Calculated properties

Ru in P63/mmc, Ga on Ru's site at the coherent twin boundary on (10-11)
functional: PBEsol on r2SCAN geometries
remark: not checked against measurements
segregation energy E_seg at the fault-plane site with the smaller atomic volume, negative if segregation is favourable: -0.497 eV